We ran HSE06 on a Ge dangling bond bonded to two Si atoms and one Ge atom near the interface between SiO₂ and fully relaxed Si₀.₇₅Ge₀.₂₅(001) (0.9 Å into the Si0.75Ge0.25 from interface 1, total charge +1, reaction: Ge-H → bare Ge + H in a nearby bond) (remark: one path at one site in one model; the products have a lower arrangement; this method missed its lab check) and found that its E_fin relative to the neutral passivated site and a separate hole at the Si₀.₇₅Ge₀.₂₅ VBM is 2.11 eV.